First-principles data

- AgIn3As2S2 in P-4m2, at 1.5 GPa: MACE-MPA-0 (machine-learned potential) lowest optical-branch frequency at the BZ center (negative for an imaginary mode) 41.62 cm^-1
- CaPtPb2O6 in Cmmm, no. 65: HSE06 lowest optical-branch frequency at the BZ center (negative for an imaginary mode) 76.61 cm^-1
- L12 VRh3, -2.4% uniaxial strain along [001]: PET-MAD-S 1.6 (machine-learned potential) lowest optical-branch frequency at the BZ center (negative for an imaginary mode) 141.9 cm^-1
- ZnGa2SnAs4 in I-42m: PET-MAD-S 1.6 (machine-learned potential) lowest optical-branch frequency at the BZ center (negative for an imaginary mode) 76.84 cm^-1, average κL at 300 K 21.39 W/mK, in-plane (⊥ c) lattice thermal conductivity at 300 K 21.72 W/mK, κph ∥ c at 300 K 20.73 W/mK, directionally averaged lattice thermal conductivity at 300 K without isotope scattering 22.04 W/mK
- Pb3SnSe4 in R-3m, no. 166, -3% biaxial strain in the (0001) plane: CHGNet 0.3.0 (machine-learned potential) lowest optical-branch frequency at the BZ center (negative for an imaginary mode) 18.02 cm^-1
- BaGeAs2O8 in C2/m, no. 12, -1% biaxial strain in the (001) plane: HSE06 lowest optical-branch frequency at the BZ center (negative for an imaginary mode) 58.87 cm^-1
- MoRh in P4/mmm: HSE06 lowest optical-branch frequency at the BZ center (negative for an imaginary mode) 147.1 cm^-1
- TaMo7 in P4/mmm, no. 123: MACE-MPA-0 (machine-learned potential) lowest optical-branch frequency at the BZ center (negative for an imaginary mode) 130.8 cm^-1
- EuMnSbF in Pmmn, no. 59, at 3 GPa: r2SCAN lowest optical-branch frequency at the BZ center (negative for an imaginary mode) 74.20 cm^-1
- Ag2HgSnTe4 in I-42m, no. 121: PET-OMAD-S (machine-learned potential) lowest optical-branch frequency at the BZ center (negative for an imaginary mode) 20.95 cm^-1, average κL at 300 K 0.924 W/mK, in-plane (⊥ c) lattice thermal conductivity at 300 K 0.923 W/mK, κph ∥ c at 300 K 0.927 W/mK, directionally averaged lattice thermal conductivity at 300 K without isotope scattering 0.926 W/mK
- Cu2MnSiSe4 in I-42m, no. 121, +1.6% biaxial strain in the (001) plane: r2SCAN lowest optical-branch frequency at the BZ center (negative for an imaginary mode) 56.66 cm^-1
- ordered Zr0.5Ti0.5Si in Pmn2_1, no. 31: PBEsol lowest optical-branch frequency at the BZ center (negative for an imaginary mode) 159.6 cm^-1, λe-ph 0.130, electron mean free path (EMFP) at 300 K 15.30 nm
- Pt2CuAl in Pmmm: PET-MAD-S 1.6 (machine-learned potential) lowest optical-branch frequency at the BZ center (negative for an imaginary mode) 91.25 cm^-1
- YNiZn4 in P-6m2, no. 187: PBEsol lowest optical-branch frequency at the BZ center (negative for an imaginary mode) 77.95 cm^-1, phonon contribution to the basal-plane electrical resistivity at 300 K 30.47 μΩ-cm, phonon-limited resistivity along the c axis at 300 K 19.84 μΩ-cm, λe-ph 0.511, electron mean free path (EMFP) at 300 K 5.256 nm
- InB3P4 in Cm, no. 8: PBEsol lowest optical-branch frequency at the BZ center (negative for an imaginary mode) 57.27 cm^-1
- LaNiAs in P6_3/mmc, no. 194: r2SCAN lowest optical-branch frequency at the BZ center (negative for an imaginary mode) 78.10 cm^-1